Computed values

| crystal | symmetry | system | method | remark | result |
|---|---|---|---|---|---|
| amorphous oxide with a metal composition of In:Ga:Zn = 4:1:1 | - | O atom (bonded to 4 In; 3.24 Å from the defect) at an O vacancy (charge +2; the missing O was bonded to 4 In; nearest metals In at 2.2 Å, In at 2.4 Å, In at 2.5 Å, In at 2.7 Å and In at 3.6 Å) | LAK on r2SCAN geometries | such values missed their lab check; a learned potential made the glass | ¹⁷O quadrupolar coupling constant C_Q -2.36 MHz |
| alpha-Ga2O3 | R-3c | N on O's site, charge +5, N relaxed off the site, like an interstitial beside a vacancy, no free-carrier scattering, 1e20 defects/cm³ | r2SCAN + T-matrix and Boltzmann transport | this method missed its lab check on dopants that give free carriers; the defect's scattering is probably a little low | in-plane (⊥ c) lattice thermal conductivity at room temperature 10.1 W/(m·K); lattice thermal conductivity along the c axis at room temperature 11.0 W/(m·K) |
| the aqueous conversion of [Zn(C6H18N4)(H2O)2]²⁺ (distorted octahedral, singlet, ligand bound by 4 amine N) to [Zn(C6H18N4)(H2O)]²⁺ (trigonal bipyramidal, singlet, ligand bound by 4 amine N) | - | balanced by liquid water; ligand, in any protonation state: triethylenetetramine | ωB97M-V/SMD//B3LYP-D4 with no outer waters | not checked against measurements | standard Gibbs free energy change at 25 °C -8.1 kJ mol⁻¹ |
| α-cristobalite SiO2(101) with a single-silanol density of 4.9 nm⁻² | - | band of the O-H stretch of weakly hydrogen-bonded OH bonded to Si (the lower in wavenumber of 2 such; one mode per cell) at the reacting site before the step O-HfI3* + NH3 → O-HfI2(NH2)* + HI (earlier: HfI4 binds at O-H and loses I as HI), A_cell = 1.6 nm² | r2SCAN+rVV10 | - | mean bond length ⟨r⟩ of the stretching bonds 0.969 Å; Cartesian interatomic force constant along the bond 44.8 eV/Å²; hydrogen-bonding distance r(H···I) 2.60 Å |
| hydroxylated hexagonal La2O3(0001), with 10.0 OH per nm² | - | surface O atom (bonded to 3 La, and to Ta of the adsorbate; 0.2 Å below the adsorbate-free surface's top heavy atom) beside the adsorbed product of the step O-H* + O-Ta(NMe2)4* → (O)2Ta(NMe2)3* + HNMe2 (earlier: Ta(NMe2)5 binds at O-H and loses NMe2 as HNMe2), coverage 0.83 per nm² | r2SCAN ΔSCF on r2SCAN+rVV10 geometries | its lab check passed, but had no case like this; one of several forms of this termination; the surface is metastable, as it has a lower form; the product may have lower forms; a little less sure, as it converged slowly | BE(O 1s) relative to E_vac of the surface prior to adsorption (single-line experimental calibration) 532.56 eV |
| gas-phase reaction Ga(C2H5)(OH)2 + H2O → Ga(OH)3 + C2H6 | - | - | ωB97M-V//ωB97X-D3(BJ) | this method missed its lab check on activation energies | activation enthalpy at 298 K relative to the separated reactants on the singlet surface 69.5 kJ mol⁻¹ |
| dimerized Ge(100) (2×1) with a monolayer of H, one on each dimer atom | - | surface Ge atom (bonded to H and 2 Ge, and to Cl of the adsorbate; level with the adsorbate-free surface's top heavy atom; one of 2 alike) beside reacted Cl2 (split into 2 × Cl (on Ge)), coverage 0.78 × 10¹⁴ cm⁻² | r2SCAN on r2SCAN+rVV10 geometries | other products may be lower | Ge Bader charge (ground state) 0.73 e; Ge Bader charge (core-hole state, incl. hole charge) 0.56 e; CLS_max − CLS_min for Ge 3d5/2 over like atoms (initial state) 0.09 eV |
| amorphous In-Zn oxide (In:Zn = 2:1) | - | O atom (bonded to 4 In at 2.12 to 2.38 Å), defect-free, quenched sample 4 | HSE06 on r2SCAN geometries | such values missed their lab check; a learned potential made the glass | ¹⁷O quadrupolar coupling constant C_Q -1.87 MHz |
| interstitial B near the interface of amorphous Al2O3 on amorphous InGaZn4O7 | - | 1.2 Å into the amorphous InGaZn4O7 from interface 1, bonded to 3 O at charge +3, bonded to 3 O at charge +1 | HISS | one site in one model; one charge is only metastable; not converged with the cell's size; its depth differs with its charge; the same calculation in HSE06 missed its lab check | Fermi level above the amorphous InGaZn4O7 VBM at which charge states +3 and +2 have equal formation energy 5.64 eV |
| *Ir(CH2CHCH2)(CO)3 → *Ir(CH2CHCH)(CO)3 + *H on CO*-precovered Ir(111), 5.6 CO* nm⁻² | - | lateral cell area: 1.61 nm² | optB88-vdW//rev-vdW-DF2 | the same calculation in rev-vdW-DF2 missed its lab check on clean surfaces' barriers; a bond is so stretched that an adsorbate may be little more than its pieces; a ligand is bound by another atom than usual; an adsorbed state may be short-lived; the barrier may be far too high, as the path may not begin at the reactant's lowest pose | activation barrier relative to the adsorbed reactant 0.98 eV |
| c-boron nitride | - | carbon–magnesium defect pair (C_{N}–Mg_{B}), ground-state structure at each charge state q | HSE | not checked against measurements | lowest eigenvalue of the elastic dipole tensor in charge state 0 (positive for lattice expansion) 20.7 eV; intermediate principal elastic dipole component, charge 0 (sign convention: positive = expansive) 30.6 eV; largest principal value of the elastic dipole tensor in charge state 0 (positive for lattice expansion) 30.6 eV |
| dissociation of adsorbed CH3CH(CH3)NCHCNC(CH3)CH3 into adsorbed CH3CH(CH2)NCHCNC(CH3)CH3 and H on the Co/Si-terminated CoSi2(110) surface | - | - | harmonic transition-state theory on rev-vdW-DF2 | this method missed its lab check on barriers | log10 k_fwd (s⁻¹) at 200 °C 3.9; log10 k_fwd (s⁻¹) at 300 °C 5.3; log10 k_fwd (s⁻¹) at 400 °C 6.4; log10 of the site-normalized backward rate constant in s⁻¹ at unit coverages, 300 °C 5.5 |
| amorphous oxide with a metal composition of In:Ga:Zn = 1:4:1 | - | H atom (neighbours In at 1.80 Å (which has 4 O); nearest O at 2.35 and 2.60 Å) at interstitial H (charge -1; as H on metal; nearest metals In at 1.8 Å, Ga at 2.2 Å, Ga at 2.5 Å, Ga at 2.7 Å and In at 2.8 Å) | r²SCAN | such values missed their lab check, which had only other elements; a learned potential made the glass; usually not the lowest form at this charge; includes a lasting rearrangement of the glass | quadrupolar coupling C_Q(²H) 0.056 MHz; electric field gradient asymmetry parameter 0.17 |
| single Bi adatom at a type-A step edge (square microfacet) of Pd(111) | - | - | transition-state theory on RPBE with PBEsol's prefactor | the same calculation in r2SCAN+rVV10 missed its lab check on barriers; the slab's magnetism may be an artefact | step-edge diffusion hop rate per path along the lower side of the step at 25 °C 1.1e+06 s⁻¹; step-edge diffusion hop rate per path along the lower side of the step at 100 °C 2e+07 s⁻¹; step-edge diffusion hop rate per path along the lower side of the step at 250 °C 5.3e+08 s⁻¹; step-edge diffusion hop rate per path along the lower side of the step at 400 °C 3.3e+09 s⁻¹ |
| complex of a Zn vacancy and added H near the a-HfO2/a-InGaZn4O7 heterointerface | - | d_int = 2.2 Å (in a-InGaZn4O7, from interface #1) | r²SCAN | one site in one model; the defect moves or rebonds away from this site; includes a wider rearrangement of the stack; a lower state of another sort isn't counted; the passivant doesn't stay bonded at the defect; not checked against measurements | binding energy relative to interstitial H 5.8 Å into amorphous InGaZn4O7, bound positive, Fermi level at the amorphous InGaZn4O7 valence band edge 0.78 eV |
| Si3H8* → SiH3SiHSiH3* + H* on a NiSi(111) slab (Ni/Si-terminated) with a preadsorbed Cp coverage of 1.9 nm⁻² | - | lateral cell area: 1.54 nm² | harmonic transition-state theory on r2SCAN+rVV10//rev-vdW-DF2 | the same calculation in rev-vdW-DF2 missed its lab check on clean surfaces' barriers; the saddle has no imaginary mode on a rigid slab; getting through the layer probably has a higher barrier | log10 k_fwd (s⁻¹) at 200 °C 13.0; log10 k_fwd (s⁻¹) at 300 °C 12.8; log10 k_fwd (s⁻¹) at 400 °C 12.6; log10 of the site-normalized backward rate constant in s⁻¹ at unit coverages, 300 °C -0.2; common logarithm of the reaction probability per surface collision from the gas phase at 300 °C, layer blocking not included 0.0 |
| B3-type AlN with cation-site occupancies of 25% Mg and 25% Hf | - | relaxed lattice parameters and positions (zero stress), one Al24Mg12Hf12N48 SQS, no configurational averaging | GGA-PBEsol | not checked against measurements | energy above the wurtzite phase -21.6 meV per formula unit |
| sublimation 1/2 Al2(C11H23NO3)2(Me)2(s) → AlC12H26NO3(g) (C11H23NO3 has SMILES COCCN(CC(C)(C)[O-])CC(C)(C)[O-]) | - | molecular crystal, space group P-1, Z = 1 in the primitive cell | rev-vdW-DF2 | this method missed its lab check on differences between like compounds | ΔZPE of sublimation -7.8 kJ mol⁻¹ |
| W | Pm-3n | Br migration by the interstitial mechanism, at the highest saddle for diffusion in three dimensions, Br next to 5 W, host W displaced off the lattice sites | r²SCAN | - | net Bader charge of bromine -0.83 e; QTAIM atomic basin volume of Br 14.9 Å^3 |
| lone O atom on free-standing monolayer h-BN with a four-atom defect hole consisting of one B site and its three neighbouring sites | - | - | r2SCAN+rVV10 | not checked against measurements; roughly relaxed, and needn't be a minimum or a saddle | E_rel at the neck of the widest channel, free-atom reference -0.32 eV |
| reaction Mo(CH3NCH2)* → Mo* + CH3NCH2* on Mo/Si-terminated tetragonal MoSi2(110) | - | - | harmonic transition-state theory on RPBE//rev-vdW-DF2 | the saddle has no imaginary mode on a rigid slab | log10 k_fwd (s⁻¹) at 200 °C 3.3; log10 k_fwd (s⁻¹) at 300 °C 4.8; log10 k_fwd (s⁻¹) at 400 °C 5.9; log10 of the site-normalized backward rate constant in s⁻¹ at unit coverages, 300 °C 6.8 |
| Ru(Me-amd)2 adsorbed on Al/Ru-terminated RuAl(110) | - | Me-amd: N,N'-dimethylacetamidinate | rev-vdW-DF2 | - | intra-adsorbate C–C bond length 1.51 Å |
| adsorbate-free Al (111) facet | - | surface Al atom (bonded to 7 Al, and to O of the adsorbate; 0.2 Å above the adsorbate-free surface's top heavy atom) beside intact adsorbed HCOOH, coverage 0.91 × 10¹⁴ cm⁻² | PBEsol ΔSCF on r2SCAN+rVV10 geometries | its lab check passed, but had no case like this | Al 2p3/2 binding energy (referenced to the Fermi level, calibrated to one measured line) 72.89 eV; Al 2p3/2 BE shift from the substrate signal 0.24 eV |
| gaseous B(NH2)(NHtBu)2⁺ | - | doublet, cation of: aminobis(tert-butylamino)borane | ωB97X-D3(BJ) | - | lowest Hirshfeld spin population on one tert-butylamido ligand 0.40; highest Hirshfeld spin population on one tert-butylamido ligand 0.62 |
| InAs (space group F-43m) doped with 5.6×10²⁰ cm⁻³ Ca occupying 3.12% of the In sublattice | - | periodically repeated neutral impurity, at the pure host's r2SCAN+rVV10 lattice constants, SOC not included | TASK on r2SCAN geometries | not checked against measurements | hole Fermi energy measured down from the top of the valence band 0.162 eV; Fermi level position below the conduction band minimum 0.926 eV |
| Ta(110) (clean surface) | - | ordered monolayer of the thiol C12H10S (R-SH → RS* + ½ H2, R = biphenyl-4-yl), areal density 4.35 nm⁻², 2-molecule supercell | BEEF-vdW on rev-vdW-DF2 geometries | not checked against measurements | monolayer formation energy per molecule from the uncoated substrate and the vapor (negative values favorable) -2.94 eV; φ (uncoated substrate) 5.00 eV |
| short-circuited Pt(111)/wurtzite Al0.67Sc0.33N(0001)/Pt(111) capacitor | - | 8 cation planes thick, ordered alloy with zigzag chains of the rarer cation, fcc Pt strained to fit the film, abrupt single-domain model, with Nb in place of the metal of the electrode's first plane at its top interface | RPBE on r2SCAN+rVV10 geometries | not checked against measurements; an electrode reconstructed | difference in average electron barrier height of the two interfaces (polarization up minus down) 0.18 eV; energy asymmetry between the polar states, E(Pup) − E(P_down) 2.50 J/m^2 |
| gas-phase dissociative ionization e⁻ + GeCl2(NMe2)2 → GeCl2(NMe2) + NMe2⁺ (rearranged) + 2 e⁻ | - | - | B2GP-PLYP-D3(BJ)//ωB97X-D3(BJ) | not checked against measurements | Eth (thermochemical, 0 K) 8.80 eV |
| oxygen vacancy with an added hydrogen atom near the interface of monoclinic HfO2(001) deposited on amorphous SiO2 | - | interface 1, 0.2 Å deep in the monoclinic HfO2 | HSE | one site in one model; the defect moves or rebonds away from this site; includes a wider rearrangement of the stack; its depth differs with its charge; this method missed its lab check | (+1/-1) charge transition level above the VBM of monoclinic HfO2 4.54 eV |
| interstitial O near the SiO2/Si0.75Ge0.25(001) interface, with Si0.75Ge0.25 strained to match Si | - | 1.9 Å deep in a-SiO2 from interface 1, 1 Ge + 2 Si bonded in charge state +1, 2 Si bonded in charge state -2 | HSE | one site in one model; one charge is only metastable; its depth differs with its charge; this method missed its lab check | thermodynamic charge transition level ε(+1/0) referenced to the Si0.75Ge0.25 valence band maximum -1.58 eV; EC − Et (+1/0, Si0.75Ge0.25) 2.49 eV; Fermi level above the amorphous SiO2 VBM at which charge states +1 and 0 have equal formation energy 2.28 eV; energy from the +1/0 transition level up to the amorphous SiO2 CBM 5.19 eV |
| dimerized (100) face of Si0.5Ge0.5, each dimer carrying OH on its silicon atom and H on its germanium atom, with the OH groups zigzagging from side to side along the row | - | surface O atom (bonded to H, and to Al of the adsorbate; accepting an H bond from O; 0.6 Å above the adsorbate-free surface's top heavy atom) beside reacted AlMe3 (split into C2H7AlO (with OH from the slab, with no bond to the surface) and CH3 (on Si)), coverage 0.82 × 10¹⁴ cm⁻² | r2SCAN+rVV10 | one random arrangement of the alloy; other products may be lower | d_O-H 0.96 Å; distance from surface O to the bonded Al atom of the adsorbate 1.74 Å; d(H···A) of the H-bond accepted from O 1.62 Å |
| SiO2-covered 4H-SiC(11-20) | - | O atom (bonded to 3 Si at 1.84 to 1.86 Å; 0.3 Å from the defect's centre; 2.5 Å into the 4H-SiC from the interface) at a C vacancy (charge +2; 2.2 Å into the 4H-SiC from the interface) in a stack | HSE06 ΔSCF | atoms' shifts narrowly missed their lab check; one small model of the interface; atoms move off their sites | EB(O 1s, with defect) − EB(O 1s, same atom without defect) 2.38 eV |